{"compound": "C14H8Se2", "space_group": "P21/c, monoclinic", "method": "r²SCAN+rVV10", "∂Eg/∂p [meV/GPa]": -46.4, "calculated band gap volume deformation potential [eV]": 0.50, "calculated volume deformation potential of the minimum direct band gap [eV]": 0.50, "bulk modulus [GPa]": 10.7}
{"compound": "Au2SeBr3", "space_group": "P-1, triclinic", "method": "r²SCAN+rVV10", "∂Eg/∂p [meV/GPa]": -76.5, "calculated band gap volume deformation potential [eV]": 1.39, "calculated volume deformation potential of the minimum direct band gap [eV]": 1.94, "bulk modulus [GPa]": 18.2}
{"compound": "Ba2LaMoO6", "space_group": "P21/c", "method": "r²SCAN+U", "∂Eg/∂p [meV/GPa]": -7.7, "calculated band gap volume deformation potential [eV]": 0.98, "calculated volume deformation potential of the minimum direct band gap [eV]": 0.95, "logarithmic derivative of the magnetic moment with respect to volume": 0.45, "bulk modulus [GPa]": 127}
{"compound": "C16H6O8Pb2", "space_group": "C2/m, monoclinic", "method": "r²SCAN+rVV10", "∂Eg/∂p [meV/GPa]": -65.9, "calculated band gap volume deformation potential [eV]": 2.03, "calculated volume deformation potential of the minimum direct band gap [eV]": 2.03, "bulk modulus [GPa]": 30.8}
{"compound": "C12H11N5O", "space_group": "P21", "method": "r²SCAN+rVV10", "∂Eg/∂p [meV/GPa]": -55.7, "calculated band gap volume deformation potential [eV]": 0.75, "calculated volume deformation potential of the minimum direct band gap [eV]": 0.85, "bulk modulus [GPa]": 13.5}
{"compound": "MgV4O8", "space_group": "C2, monoclinic", "method": "r²SCAN+U", "∂Eg/∂p [meV/GPa]": -28.2, "calculated band gap volume deformation potential [eV]": 3.69, "calculated volume deformation potential of the minimum direct band gap [eV]": 3.00, "logarithmic derivative of the magnetic moment with respect to volume": 0.26, "bulk modulus [GPa]": 131}
{"compound": "BaCaLaSbO6", "space_group": "P-1", "method": "r²SCAN", "∂Eg/∂p [meV/GPa]": 40.9, "calculated band gap volume deformation potential [eV]": -5.19, "calculated volume deformation potential of the minimum direct band gap [eV]": -6.09, "bulk modulus [GPa]": 127}
{"compound": "Gd2H4S", "space_group": "R-3m, rhombohedral", "method": "r²SCAN", "∂Eg/∂p [meV/GPa]": -5.9, "calculated band gap volume deformation potential [eV]": 0.52, "calculated volume deformation potential of the minimum direct band gap [eV]": 0.29, "logarithmic derivative of the magnetic moment with respect to volume": 0.01, "bulk modulus [GPa]": 87.5}